Computed values

When WVO₄ (P2/m) (uniaxial [001] strain of -0.75%) is calculated with PBE, the magnetic moment is 0.00 μB/atom.
When Zr₃HfO₈ (Amm2) is calculated with PBEsol, the a-axis length is 3.579 Å, the length of lattice vector b is 7.155 Å, the c is 10.33 Å, the calculated density is 7.285 g cm⁻³, the mean NN distance is 2.071 Å and the shortest center-to-vertex distance in the O coordination polyhedron is 2.061 Å.